Formula & Case & Method & Remark & Result \\
\hline
a-TiO$_2$ slab with 4.1 surface OH per nm² & reaction Ru(acac)2(CO)2 → RuC12H14O6* (in which its C bonds to the surface's O; Ru(acac)2(CO)2 = bis(acetylacetonato)dicarbonylruthenium), 1.46 nm² cell & ωB97M-V//r2SCAN+rVV10 & not checked against measurements; one patch of a glass that a learned potential made & reaction energy before product desorption, relative to the separated reactants -0.47 eV \\
TiN(111), with a full layer of O in the places of the next N, and H on one O in three, carrying the product of O-H* + Ru(dmbd)(CO)3 → O-Ru(CO)3(dmbd·H)* & reaction Ru(CO)3(dmbd·H)* + H2 → RuH(CO)3* + dmbd·H2, 0.93 nm² cell & r2SCAN+rVV10 & not checked against measurements; the reference surface relaxed to a lower form & reaction energy between isolated reactants and isolated products 0.22 eV \\
amorphous MoO3 with 4.1 OH per nm² (a model of molybdenum's native oxide), carrying the product of Ru(PhEt)(Et-chd) → Ru(PhEt)* + Et-chd & reaction Ru(PhEt)* + H2 → Ru(H2)* + PhEt, 1.46 nm² cell & rev-vdW-DF2//r2SCAN+rVV10 & not checked against measurements; a structure isn't fully relaxed; its electronic state is in doubt; one patch of a glass that a learned potential made; the precursor's own reaction is doubtful & reaction energy between isolated reactants and isolated products 1.24 eV \\
amorphous Al$_2$O$_3$ with a surface F density of 7.2 nm⁻² & reaction Ru(PhEt)(Et-chd) → Ru(PhEt)* + Et-chd (Ru(PhEt)(Et-chd) = (1-ethyl-1,4-cyclohexadiene)(ethylbenzene)ruthenium), 1.11 nm² cell & r2SCAN+rVV10 & not checked against measurements; one patch of a glass that a learned potential made; the slab has a lower form & reaction energy before product desorption, relative to the separated reactants 0.56 eV; reaction energy between isolated reactants and isolated products 1.05 eV; energy required to desorb the gaseous product 0.49 eV \\
dimerized Si(100)-(2×1) slab bearing one OH per dimer along one side of the row and one H per dimer along the other & reaction Si-H* + MoCl5 → Si-Cl* + MoHCl4 at a full inhibitor layer of (dimethylamino)trimethylsilane (bound by SiMe3(NMe2) + H* → SiC3H9* + C2H7N; 3.4 per nm²), less one molecule per cell,, 1.18 nm² cell & rev-vdW-DF2//r2SCAN+rVV10 & not checked against measurements & reaction energy before product desorption, relative to the separated reactants -0.68 eV; reaction energy between isolated reactants and isolated products -0.17 eV \\
hydroxylated rutile SnO$_2$(110), with 4.7 terminal OH and 4.7 bridging OH per nm² & reaction O-[C3H9Si]* + HfCl4 → O-HfCl3* + [C3H9Si]Cl at a full inhibitor layer of (dimethylamino)trimethylsilane (bound by SiMe3(NMe2) + H* → SiC3H9* + C2H7N; 2.3 per nm²), less one molecule per cell,, 1.29 nm² cell & r2SCAN+rVV10 & not checked against measurements; sensitive to the slab's thickness & reaction energy before product desorption, relative to the separated reactants -0.94 eV; reaction energy between isolated reactants and isolated products -0.59 eV \\
Si$_{0.5}$Ge$_{0.5}$(100)-(2×1):H (1 H per dimer atom) & reaction Ge-H* + SiH3Cl → Ge-SiH3* + HCl, 1.22 nm² cell & r2SCAN+rVV10 & not checked against measurements; one random arrangement of the alloy & reaction energy before product desorption, relative to the separated reactants 0.33 eV; reaction energy between isolated reactants and isolated products 0.50 eV; energy required to desorb the gaseous product 0.17 eV \\
a-WO$_3$ with 4.1 OH/nm² (W native oxide model) & reaction C5H13O3Si* + H2O → C5H14O3Si + OH* at a full inhibitor layer of trimethoxy(propyl)silane (bound by Si(nPr)(OMe)3 + H* → SiC5H13O2* + CH4O; 2.0 per nm²), 1.46 nm² cell & r2SCAN+rVV10 & this method missed its lab check on layers' densities and losses; one patch of a glass that a learned potential made & reaction energy before product desorption, relative to the separated reactants -0.18 eV; reaction energy between isolated reactants and isolated products 0.96 eV; energy required to desorb the gaseous product 1.13 eV \\
bare TaN(100) (cubic, distorted) & reaction SiMe2(NMe2)2 → C6H17N2Si* + H* (by C-H scission, with the H going to the surface's N; SiMe2(NMe2)2 = bis(dimethylamino)dimethylsilane), 1.54 nm² cell & r2SCAN+rVV10 & not checked against measurements; a structure isn't fully relaxed; the ideal slab's distortion is peculiar to this cell & reaction energy before product desorption, relative to the separated reactants -2.21 eV \\
clean Cu(111) & reaction [C4H10O3P]* + HfI4 → I* + [C4H10O3P]HfI3* at a full inhibitor layer of butylphosphonic acid (bound by BuPO3H2 → PC4H10O3* + ½ H2; 5.4 per nm²), less one molecule per cell,, 1.48 nm² cell & r2SCAN+rVV10 & not checked against measurements; the reference layer relaxed to a lower form & reaction energy before product desorption, relative to the separated reactants -0.58 eV \\
clean Mo(110) & reaction AlCl3 → AlCl* + Cl* + Cl* (in which further bonds part too), 1.12 nm² cell & optB88-vdW//r2SCAN+rVV10 & not checked against measurements; other bonds change too & reaction energy before product desorption, relative to the separated reactants -3.43 eV \\
amorphous Ta2O5 with 4.7 OH per nm², carrying the product of Ru(chd)(CO)3 → Ru(chd)(CO)2* + CO & reaction Ru(chd)(CO)2* + H2 → RuH(CO)2(chd·H)* (and then RuC8H10O2 leaves to the gas), 1.27 nm² cell & r2SCAN+rVV10 & not checked against measurements; one patch of a glass that a learned potential made; the precursor's own reaction is doubtful; the slab has a lower form & reaction energy before product desorption, relative to the separated reactants -0.48 eV; reaction energy between isolated reactants and isolated products 0.68 eV; energy required to desorb the gaseous product 1.16 eV \\
β-Si3N4(0001) with 6.0 Si-H and 6.0 NH per nm² & reaction N-H* + Hf(NMe2)4 → N-Hf(NMe2)3* + HNMe2 (Hf(NMe2)4 = tetrakis(dimethylamido)hafnium), 1.50 nm² cell & rev-vdW-DF2//r2SCAN+rVV10 & not checked against measurements & reaction energy between isolated reactants and isolated products -0.13 eV; reaction energy from the separated reactants to the separated products, with the surface annealed -0.47 eV \\
aminated monoclinic HfO2(001), with 3.8 bridging NH2 and 3.8 bridging OH per nm² & reaction [C4H9S]* + HfCl4 → Cl* + [C4H9S]HfCl3 at a full inhibitor layer of butanethiol (bound by BuSH + NH2* → C4H9S* + NH3; 3.8 per nm²), 1.06 nm² cell & ωB97M-V//r2SCAN+rVV10 & not checked against measurements; in the adsorbed product the ligand only bridges to the surface; the slab has a lower form & reaction energy before product desorption, relative to the separated reactants 0.07 eV \\
wurtzite CoO(0001) with 5.7 bridging OH per nm² (a model of native cobalt oxide) & reaction Ru(acac)2(CO)2 → RuC12H14O6* (in which the surface's O-H bond parts; Ru(acac)2(CO)2 = bis(acetylacetonato)dicarbonylruthenium), 1.40 nm² cell & HSE06-D3(BJ)//r2SCAN+rVV10 & not checked against measurements & reaction energy before product desorption, relative to the separated reactants -1.60 eV \\
α-cristobalite SiO$_2$(101) with a surface NH$_2$ density of 4.9 nm⁻² & reaction N-H* + Hf(NEtMe)4 → N-Hf(NEtMe)3* + HNEtMe (Hf(NEtMe)4 = tetrakis(ethylmethylamido)hafnium), 1.63 nm² cell & ωB97M-V//r2SCAN+rVV10 & not checked against measurements; the slab has a lower form; the surface is metastable, as it has a lower form & reaction energy before product desorption, relative to the separated reactants -1.39 eV; reaction energy between isolated reactants and isolated products -0.78 eV; energy required to desorb the gaseous product 0.61 eV \\